Relaxed structures from a DFT study of As on Al's site at the Al core of the 90° Shockley partial in AlAs (F-43m)

They can include metastable forms and reference structures, such as a clean host or a free molecule. Learned potentials proposed many of the starting structures, and made any amorphous part.

Carriers that the clean core traps (288 Al and 288 As atoms, charge -2), relaxed in r2SCAN:
576
Lattice="19.6482 -19.728 0.0167 22.0094 19.728 -0.0284 0 0 16.0645" pbc="T T T"
Al 22.726 -16.022 0.011
As 22.629 -13.559 0.009
Al 18 -12.735 0.009
As 10.982 -10.279 0.016
As 17.976 -10.271 0.009
As 24.896 -10.247 0.006
Al 20.299 -9.449 0.009
As 20.339 -6.989 0.013
As 27.228 -6.998 0.013
Al 15.714 -6.153 0.003
Al 22.66 -6.157 0.011
Al 29.536 -6.204 0.028
Al 8.61 -6.126 0.014
As 29.589 -3.757 0.035
As 8.517 -3.668 0.017
As 15.849 -3.696 0.001
As 22.783 -3.7 0.016
Al 3.813 -2.861 0.005
Al 18.211 -2.874 0.009
Al 25.105 -2.857 0.003
As 18.576 -0.432 0.003
As 25.428 -0.411 0.009
Al 1.103 0.417 0.008
Al 7.929 0.405 0.039
Al 20.897 0.419 -0.004
As 28.19 2.835 0.01
As 35.47 2.835 0.004
As 21.193 2.872 0.006
Al 23.528 3.706 0.005
Al 16.687 3.752 0.005
As 30.639 6.085 0.023
As 16.754 6.194 0.008
As 23.635 6.17 0.005
Al 32.972 6.95 -0.01
Al 19.05 7 0.003
Al 25.966 6.987 0.008
As 12.152 9.428 -0.012
As 19.066 9.452 0.001
As 25.998 9.454 0
Al 14.455 10.223 0.02
Al 21.366 10.283 -0.006
Al 28.327 10.276 0.004
As 21.323 12.742 -0.017
As 28.299 12.744 -0.011
Al 16.719 13.488 -0.011
Al 23.629 13.569 -0.017
Al 18.884 16.828 -0.026
As 3.442 -0.414 0.07
Al 30.594 3.58 0.058
As 14.43 12.665 0.051
Al 31.9 -3.029 0.185
Al 13.973 0.614 0.258
As 32.405 -0.62 0.653
Al 11.649 0.607 1.366
As 34.72 -0.614 1.729
As 12.257 -3.578 1.862
As 10.964 2.933 1.925
As 16.978 -16.842 2.005
Al 19.286 -16.014 2.015
As 19.171 -13.556 2.015
As 26.062 -13.523 1.994
Al 14.467 -12.768 2.015
Al 21.482 -12.734 2.016
As 14.47 -10.282 2.013
As 21.45 -10.275 2.016
As 28.335 -10.274 2.003
Al 16.807 -9.452 2.019
Al 30.652 -9.52 2.013
Al 9.825 -9.405 2.027
Al 23.758 -9.443 2.018
As 30.642 -7.092 2.019
As 16.853 -6.982 2.026
As 23.788 -6.988 2.019
As 9.84 -6.909 2.02
Al 19.192 -6.163 2.023
Al 26.099 -6.174 2.016
Al 12.19 -6.063 1.953
As 5.032 -3.668 2.022
As 19.323 -3.701 2.032
As 26.188 -3.717 2.016
Al 35.141 -3.035 1.99
Al 21.664 -2.863 2.022
Al 28.498 -2.918 2.025
Al 14.702 -2.82 1.993
As 28.762 -0.458 1.96
As 21.969 -0.41 2.029
Al 17.543 0.403 2.043
Al 24.305 0.436 1.999
Al 39.355 0.434 1.974
As 4.223 2.872 1.999
As 17.766 2.863 2.014
As 24.674 2.884 2.021
Al 34.179 3.576 2
Al 20.069 3.7 2.019
Al 27.047 3.685 2.017
Al 6.485 3.758 1.965
Al 13.232 3.795 1.976
As 34.137 6.079 1.995
As 13.292 6.231 2.008
As 20.178 6.16 2.013
As 27.131 6.158 2.02
Al 8.711 7.015 1.962
Al 15.603 6.984 2.015
Al 22.488 6.997 2.013
Al 29.482 6.95 2.032
As 15.612 9.425 2.022
As 29.512 9.443 2.012
As 22.521 9.461 2.005
Al 17.908 10.249 2.011
Al 24.838 10.291 2.006
As 17.871 12.7 2.004
As 24.81 12.756 1.995
Al 20.159 13.544 1.995
Al 27.131 13.595 1.999
As 20.048 16.001 1.979
Al 22.331 16.847 1.979
As 22.017 19.304 1.989
Al 32.936 -6.309 2.103
Al 7.357 -2.79 2.059
As 15.267 -0.424 2.071
Al 4.645 0.426 2.054
As 31.744 2.765 2.119
As 32.891 -3.88 2.219
As 7.026 -0.341 2.18
Al 31.022 0.387 2.4
As 11.793 -0.388 3.682
Al 35.742 0.408 3.825
Al 11.201 -2.76 3.932
As 38.131 -0.422 3.902
Al 27.694 0.407 3.946
As 20.441 -16.85 4.022
Al 22.741 -16.022 4.028
As 15.673 -13.567 4.018
As 22.627 -13.565 4.024
Al 17.999 -12.742 4.021
Al 24.926 -12.739 4.019
As 10.987 -10.276 4.03
As 17.977 -10.278 4.022
As 24.883 -10.288 4.023
Al 20.3 -9.455 4.024
Al 27.188 -9.489 4.016
Al 13.312 -9.404 4.013
As 27.184 -7.053 4.024
As 20.342 -6.994 4.026
As 13.335 -6.912 3.996
Al 29.501 -6.335 4.027
Al 22.66 -6.16 4.026
Al 15.696 -6.125 4.032
Al 8.683 -6.008 4.032
As 29.482 -3.92 4.015
As 36.287 -3.774 4.017
As 15.798 -3.659 4.045
As 22.783 -3.702 4.028
As 8.713 -3.49 4.039
Al 3.796 -2.872 4.023
Al 18.183 -2.857 4.039
Al 25.104 -2.874 4.022
As 3.454 -0.419 4.02
As 25.381 -0.417 4.017
Al 1.136 0.425 4.003
Al 14.09 0.39 4.047
As 28.201 2.841 4.046
As 14.32 2.863 3.972
As 21.199 2.876 4.031
As 35.449 2.855 3.983
As 7.559 3.015 4.001
Al 16.622 3.679 4.013
Al 23.529 3.716 4.026
Al 37.787 3.696 3.976
Al 9.861 3.786 3.955
As 16.722 6.136 4.019
As 9.854 6.231 3.965
As 23.643 6.181 4.022
Al 12.153 7.016 4.013
Al 19.025 6.966 4.02
Al 25.975 7.006 4.021
Al 32.982 6.957 4.009
As 12.148 9.45 4.021
As 19.055 9.423 4.015
As 26.019 9.48 4.014
Al 14.466 10.2 4.038
Al 21.356 10.266 4.014
Al 28.352 10.321 4.012
As 21.319 12.725 4.003
As 28.359 12.81 4.002
Al 16.722 13.499 4.015
Al 23.623 13.557 4.002
As 23.504 16.015 3.99
Al 18.882 16.851 3.969
As 18.556 -0.413 4.103
Al 20.891 0.422 4.064
Al 30.616 3.616 4.119
As 30.641 6.107 4.065
As 14.453 12.631 4.066
Al 31.702 -3.053 4.218
Al 8.044 0.616 4.275
As 31.177 -0.633 4.725
Al 10.364 0.604 5.388
As 28.9 -0.612 5.819
As 34.841 -0.483 5.857
Al 39.299 0.418 5.929
As 10.975 2.938 5.943
As 16.953 -16.854 6.016
Al 19.271 -16.027 6.028
As 19.162 -13.565 6.032
As 26.059 -13.522 6.043
Al 14.507 -12.727 6.027
Al 21.475 -12.743 6.034
As 14.49 -10.253 6.018
As 21.443 -10.283 6.034
As 28.336 -10.274 6.026
Al 23.75 -9.453 6.029
Al 30.648 -9.499 6.049
Al 9.827 -9.403 6.038
Al 16.824 -9.441 6.03
As 16.869 -6.978 6.027
As 23.777 -7 6.036
As 9.84 -6.909 6.037
Al 19.206 -6.16 6.035
Al 26.09 -6.205 6.037
Al 12.189 -6.062 6.025
As 26.161 -3.754 6.038
As 5.009 -3.7 6.024
As 19.342 -3.703 6.035
As 12.248 -3.574 6.028
Al 28.477 -3.032 6.02
Al 21.684 -2.865 6.042
Al 35.128 -2.947 6.004
Al 7.321 -2.808 6.031
Al 24.352 0.439 6.044
As 4.213 2.877 6.028
As 17.74 2.862 6.032
As 24.674 2.89 6.037
Al 13.263 3.727 5.989
Al 20.057 3.692 6.034
Al 27.032 3.702 6.033
Al 34.27 3.688 6.029
Al 6.485 3.758 6.035
As 13.286 6.179 6.009
As 20.17 6.155 6.031
As 27.128 6.171 6.033
As 34.193 6.159 6.014
Al 8.713 7.011 5.986
Al 15.594 6.959 6.028
Al 22.483 6.989 6.03
Al 29.471 6.988 6.048
As 15.614 9.4 6.038
As 22.517 9.452 6.024
As 29.507 9.47 6.027
Al 17.908 10.235 6.022
Al 24.835 10.278 6.022
As 17.88 12.684 6.012
As 24.8 12.74 6.011
Al 20.159 13.553 6.006
Al 27.12 13.571 6.007
As 20.043 16.015 5.982
Al 22.328 16.857 5.992
As 22.009 19.317 5.97
As 30.64 -7.065 6.057
Al 32.947 -6.309 6.082
As 32.915 -3.876 6.136
Al 14.663 -2.796 6.073
As 6.75 -0.408 6.108
As 22.03 -0.417 6.053
Al 4.478 0.416 6.068
Al 17.371 0.415 6.097
As 31.94 2.83 6.128
As 14.985 -0.349 6.199
Al 32.614 0.437 6.367
As 10.221 -0.404 7.687
Al 35.955 0.382 7.847
Al 10.836 -2.785 7.941
As 20.425 -16.853 8.042
Al 22.724 -16.022 8.047
As 15.675 -13.562 8.039
As 22.628 -13.559 8.043
Al 18 -12.737 8.043
Al 24.918 -12.695 8.037
As 10.989 -10.265 8.05
As 17.978 -10.271 8.043
As 24.896 -10.247 8.04
Al 13.323 -9.429 8.033
Al 20.302 -9.448 8.044
Al 27.208 -9.446 8.034
As 13.368 -6.954 8.011
As 20.346 -6.985 8.048
As 27.23 -6.995 8.046
Al 22.669 -6.154 8.049
Al 8.61 -6.125 8.05
Al 15.72 -6.148 8.039
As 36.285 -3.801 7.993
As 15.855 -3.691 8.037
Al 3.811 -2.861 8.041
Al 18.219 -2.87 8.05
As 18.59 -0.427 8.046
As 25.567 -0.413 7.985
As 38.269 -0.435 7.965
Al 1.093 0.416 8.047
Al 27.959 0.414 7.988
As 35.465 2.824 8.019
As 7.624 2.881 8.016
As 21.197 2.874 8.044
As 28.243 2.863 8.014
As 14.399 3.014 8.024
Al 23.531 3.708 8.049
Al 37.784 3.698 8.011
Al 9.879 3.77 7.958
Al 16.685 3.756 8.042
As 30.647 6.129 8.047
As 9.849 6.214 7.99
As 16.752 6.196 8.044
As 23.636 6.17 8.042
Al 12.155 6.989 8.019
Al 19.048 7.004 8.039
Al 25.969 6.983 8.047
Al 32.987 6.969 8.028
As 12.148 9.428 8.033
As 19.064 9.455 8.038
As 25.999 9.451 8.035
Al 14.462 10.194 8.043
Al 21.364 10.286 8.03
Al 28.327 10.278 8.04
As 21.321 12.745 8.021
As 28.298 12.746 8.024
Al 16.721 13.482 8.012
Al 23.627 13.57 8.019
As 23.51 16.029 8.006
Al 18.884 16.829 7.993
Al 29.543 -6.206 8.064
As 8.517 -3.668 8.052
As 22.806 -3.692 8.052
As 29.604 -3.746 8.062
Al 25.137 -2.86 8.054
As 3.434 -0.414 8.105
Al 7.93 0.405 8.075
Al 20.917 0.419 8.051
Al 30.636 3.644 8.093
As 14.445 12.626 8.062
Al 31.931 -3.03 8.195
Al 13.971 0.616 8.294
As 32.482 -0.623 8.581
Al 11.647 0.608 9.4
As 34.78 -0.626 9.726
As 12.258 -3.577 9.895
As 16.963 -16.851 10.042
As 19.168 -13.559 10.05
As 26.061 -13.52 10.029
Al 14.469 -12.769 10.05
As 14.475 -10.282 10.046
As 21.454 -10.273 10.05
As 28.332 -10.269 10.039
Al 12.191 -6.062 9.987
Al 35.139 -3.052 10.014
Al 14.702 -2.818 10.026
Al 24.437 0.416 10.037
Al 39.298 0.419 10.013
As 4.222 2.873 10.033
As 10.963 2.934 9.959
As 17.766 2.867 10.049
As 24.703 2.874 10.044
Al 34.171 3.568 10.033
Al 6.484 3.76 9.999
Al 13.23 3.796 10.01
As 27.144 6.141 10.048
As 34.146 6.077 10.025
As 13.292 6.231 10.044
As 20.177 6.164 10.047
Al 8.71 7.02 9.997
Al 22.488 6.998 10.049
As 29.514 9.446 10.047
As 22.52 9.462 10.04
Al 17.903 10.257 10.045
Al 24.838 10.29 10.04
As 17.861 12.71 10.04
As 24.808 12.756 10.03
Al 20.149 13.553 10.028
Al 27.13 13.594 10.034
As 20.031 16.009 10.012
Al 22.315 16.852 10.011
As 21.98 19.306 10.016
Al 19.273 -16.019 10.05
Al 21.48 -12.734 10.05
Al 30.642 -9.503 10.054
Al 9.828 -9.404 10.065
Al 16.811 -9.45 10.053
Al 23.762 -9.436 10.053
As 30.631 -7.071 10.069
As 16.86 -6.979 10.059
As 23.802 -6.98 10.055
As 9.841 -6.908 10.055
Al 32.946 -6.354 10.102
Al 19.201 -6.158 10.058
Al 26.114 -6.157 10.056
As 5.029 -3.668 10.057
As 19.345 -3.695 10.066
As 26.229 -3.701 10.061
Al 21.692 -2.856 10.062
Al 28.551 -2.896 10.085
Al 7.355 -2.79 10.093
As 15.267 -0.422 10.104
As 22.059 -0.408 10.052
As 28.864 -0.443 10.057
Al 4.64 0.426 10.088
Al 17.543 0.406 10.077
As 31.749 2.803 10.12
Al 20.07 3.704 10.054
Al 27.077 3.661 10.064
Al 15.602 6.987 10.052
Al 29.49 6.954 10.075
As 15.61 9.427 10.062
As 32.917 -3.955 10.185
As 7.021 -0.341 10.214
Al 31.154 0.392 10.337
As 11.791 -0.389 11.714
Al 35.615 0.339 11.916
Al 13.312 -9.408 12.046
As 13.337 -6.914 12.027
Al 11.2 -2.761 11.964
As 3.439 -0.418 12.049
As 38.082 -0.419 11.956
Al 1.115 0.422 12.03
As 35.412 2.812 12.022
As 14.32 2.863 12.003
As 7.56 3.017 12.033
Al 16.62 3.684 12.047
Al 37.75 3.666 12.013
Al 9.861 3.789 11.988
As 9.854 6.234 11.998
As 23.65 6.173 12.049
Al 32.986 6.945 12.045
Al 12.152 7.023 12.045
Al 25.983 6.996 12.05
As 19.051 9.429 12.048
As 26.022 9.473 12.043
Al 21.352 10.27 12.046
Al 28.354 10.316 12.048
As 21.311 12.73 12.035
As 28.36 12.807 12.036
Al 23.616 13.56 12.034
As 23.495 16.018 12.02
Al 18.862 16.867 12.008
As 20.438 -16.849 12.054
Al 22.738 -16.018 12.06
As 15.662 -13.588 12.052
As 22.631 -13.559 12.057
Al 17.988 -12.751 12.055
Al 24.93 -12.725 12.053
As 10.99 -10.284 12.064
As 17.977 -10.284 12.056
As 24.897 -10.27 12.057
Al 20.301 -9.455 12.058
Al 27.201 -9.453 12.052
As 20.352 -6.993 12.059
As 27.216 -7.009 12.064
Al 22.673 -6.151 12.062
Al 29.522 -6.218 12.076
Al 15.697 -6.126 12.063
Al 8.683 -6.009 12.065
As 29.56 -3.787 12.102
As 36.267 -3.761 12.065
As 15.803 -3.658 12.075
As 22.816 -3.694 12.064
As 8.713 -3.491 12.071
Al 3.788 -2.871 12.054
Al 18.188 -2.855 12.065
Al 25.147 -2.855 12.081
As 32.28 -0.624 12.14
As 18.575 -0.413 12.121
As 25.508 -0.412 12.071
Al 14.088 0.391 12.077
Al 20.92 0.418 12.072
As 28.22 2.831 12.091
As 21.21 2.874 12.055
Al 23.546 3.704 12.054
As 16.721 6.143 12.056
As 30.648 6.096 12.098
Al 19.024 6.972 12.053
As 12.147 9.457 12.053
Al 14.463 10.214 12.077
As 14.441 12.643 12.106
Al 16.708 13.515 12.052
Al 31.84 -2.965 12.16
Al 27.892 0.358 12.184
Al 30.619 3.598 12.157
Al 8.044 0.617 12.306
Al 10.365 0.606 13.419
As 14.483 -10.268 14.05
Al 39.282 0.408 13.96
As 10.976 2.939 13.974
Al 13.264 3.728 14.019
As 13.288 6.18 14.038
Al 8.715 7.019 14.017
Al 24.835 10.276 14.049
As 17.871 12.692 14.047
As 24.799 12.739 14.039
Al 20.151 13.558 14.04
Al 27.119 13.571 14.038
As 20.032 16.018 14.017
Al 22.318 16.859 14.025
As 22 19.318 14.007
As 16.944 -16.859 14.051
Al 19.262 -16.029 14.059
As 19.161 -13.566 14.064
As 26.062 -13.517 14.074
Al 14.49 -12.746 14.058
Al 21.475 -12.739 14.065
As 21.45 -10.277 14.067
As 28.34 -10.265 14.056
Al 30.647 -9.479 14.075
Al 9.827 -9.41 14.069
Al 16.817 -9.449 14.06
Al 23.758 -9.438 14.061
As 16.866 -6.985 14.057
As 23.798 -6.982 14.07
As 30.642 -7.044 14.085
As 9.839 -6.913 14.069
Al 32.941 -6.265 14.124
Al 19.203 -6.164 14.063
Al 26.112 -6.156 14.072
Al 12.187 -6.065 14.055
As 5.007 -3.7 14.052
As 19.34 -3.707 14.061
As 26.233 -3.708 14.087
As 12.248 -3.576 14.058
Al 21.682 -2.867 14.064
Al 35.124 -2.908 14.069
Al 7.32 -2.807 14.061
Al 14.662 -2.797 14.101
Al 28.532 -2.807 14.096
As 29.124 -0.454 14.121
As 34.862 -0.458 14.063
As 6.749 -0.408 14.136
As 22.029 -0.42 14.068
Al 4.475 0.416 14.093
Al 17.375 0.414 14.114
Al 24.356 0.424 14.055
As 4.214 2.879 14.057
As 17.743 2.861 14.059
As 24.68 2.881 14.067
Al 34.227 3.631 14.065
Al 20.061 3.689 14.057
Al 27.043 3.697 14.074
Al 6.486 3.761 14.065
As 34.178 6.119 14.051
As 20.172 6.153 14.058
As 27.129 6.168 14.065
Al 15.592 6.97 14.065
Al 22.486 6.986 14.055
Al 29.476 6.97 14.084
As 15.608 9.415 14.08
As 22.517 9.45 14.051
As 29.509 9.457 14.061
Al 17.905 10.243 14.056
As 32.905 -3.837 14.177
As 14.987 -0.35 14.225
As 31.896 2.759 14.166
Al 32.433 0.311 14.324
As 10.221 -0.404 15.717
Al 27.791 0.37 15.943
As 13.363 -6.961 16.042
As 36.283 -3.8 16.044
Al 10.836 -2.785 15.971
As 38.302 -0.436 16.032
Al 36.002 0.404 15.972
As 7.625 2.881 16.045
Al 37.785 3.707 16.044
Al 9.88 3.771 15.988
As 9.851 6.215 16.019
Al 12.158 6.99 16.046
As 23.513 16.027 16.032
As 20.428 -16.853 16.069
As 15.675 -13.557 16.071
Al 24.918 -12.695 16.068
Al 13.316 -9.438 16.061
Al 27.207 -9.446 16.064
As 14.401 3.013 16.054
